HSEsol predicts that RbCs2AsF6 [Fm-3m, cubic] has a calculated smallest direct gap of 5.769 eV and a median energy of the optical transitions of 13.42 eV.